DFT results

formula; symmetry; case; method; remark; result
oxidation of the Ge–Sn bond in the GeSn cluster model GeF3-SnH3 by H2O2 in aqueous solution; -; 3 additional explicit water molecules, 1 M etchant, stepwise oxidation; LC-ωPBE-D3(BJ)/SMD//B3LYP-D4; this method missed its lab check; "Gibbs free energy at 25 °C of adduct intermediate Int1 referenced to the infinitely separated reactants 34.2 kJ mol⁻¹; Gibbs energy of the second transition state relative to the separated reactants (Sn-O forms, Ge-Sn breaks and Ge-O breaks, 25 °C) 92.1 kJ/mol; G_IM2 − ΣG(isolated reactants) at 25 °C (bond-cleaved intermediate with the vacated site unoccupied) 42.7 kJ mol⁻¹; Gibbs energy of the third transition state relative to the separated reactants (Sn-O forms and Sn-O breaks, 25 °C) 80.3 kJ/mol; relative Gibbs energy of intermediate 3 (separated reactants = 0), bond broken and nothing in its place, 25 °C 54.7 kJ mol⁻¹"
SiO2 on polar GaN surfaces; -; "O atom (bonded to 4 Ga at 1.97 to 2.19 Å; 0.2 Å from the defect's centre; 1.4 Å into the GaN from the interface at the Ga face (0001) of GaN) at an N vacancy (charge 0; spin moment 1 μB; 1.3 Å into the GaN from the interface at the Ga face (0001) of GaN) in a stack"; HSE06 ΔSCF; "atoms' shifts narrowly missed their lab check; one small model of the interface; the mean of any spin-split line; atoms move off their sites; includes this model's interface dipole"; O 1s BE shift (reference: mean peak position inside the amorphous SiO2, defect absent) -0.19 eV
reaction Rh(cod)(Cp)* + O* → Rh(Cp)* + cyclo[CH(O)CH2CH2CHCHCH2CH2CH]* on Rh(211); -; cod: 1,5-cyclooctadiene; optB88-vdW//rev-vdW-DF2; "this method puts whole depositions too far uphill; an adsorbate's ring lies on the surface, and has nearly left its metal"; reaction energy at infinite separation of the adsorbed species -0.77 eV
monoclinic HfO2; P2_1/c, monoclinic; magnesium atom occupying a hafnium lattice site (Mg_Hf), q = +1, S = 1/2, n_def = 1 × 10²⁰ cm⁻³, no scattering by free electrons or holes; HSE06 (partly with r²SCAN force constants) + T-matrix and Boltzmann transport; "the same calculation in r2SCAN missed its lab check on dopants that give free carriers; the defect's scattering is probably a little low; leaves out scattering by the defect's spin or reorientation; the host's anharmonic force constants fit less well than usual"; "mean defect scattering rate of 1.5 THz phonons 18 ns⁻¹; mean defect scattering rate of 2 THz phonons 61 ns⁻¹; mean defect scattering rate of 3 THz phonons 92 ns⁻¹; mean defect scattering rate of 4 THz phonons 120 ns⁻¹; mean defect scattering rate of 6 THz phonons 140 ns⁻¹; mean defect scattering rate of 8 THz phonons 150 ns⁻¹"
individual Al atom on an uncovered RuO2(110) substrate; -; -; r²SCAN+rVV10; "this method missed its lab check on barriers; the slab's magnetism may be an artefact"; "lowest hopping diffusion barrier 0.891 eV; hopping diffusion barrier along the second easiest direction 1.768 eV"
bare GaSb(110); -; "reaction AsH2C(CH3)3(g) → AsHC(CH3)3* + H* (dissociative adsorption; AsHC(CH3)3 goes to the Ga atom and H to the Sb atom) at two bonded surface atoms (bare Ga and bare Sb), 1.58 nm² surface cell"; transition-state theory on rev-vdW-DF2//r²SCAN+rVV10; r2SCAN+rVV10 missed its lab check on barriers; "lg(k/s⁻¹), adsorbed state → TS, at 400 °C 4.5; lg(k/s⁻¹), adsorbed state → TS, at 550 °C 6.0; lg(k/s⁻¹), adsorbed state → TS, at 700 °C 7.1"
MoSi2; I4/mmm; Co on Si's site, rich limits set by the pure elements or spontaneous vacancies, ignoring other compounds; r2SCAN; "not checked against measurements; may not be converged with the cell's size"; "solution energy of Co under Mo-rich conditions, relative to bulk Co 1.25 eV; solution energy of Co under Si-rich conditions, relative to bulk Co 1.96 eV"
amorphous Ga-Zn oxide (Ga:Zn = 2:1); -; "O atom (bonded to 3 Ga; 2.97 Å from the defect) at an O vacancy holding two H (charge 0; as two H on metals; the missing O was bonded to 2 Ga and 2 Zn; nearest metals Zn at 1.7 Å, Ga at 2.0 Å, Ga at 2.2 Å, Zn at 2.4 Å and Zn at 3.5 Å)"; r2SCAN; "such values missed their lab check; a learned potential made the glass"; "¹⁷O C_Q 5.37 MHz; EFG asymmetry parameter η 0.50"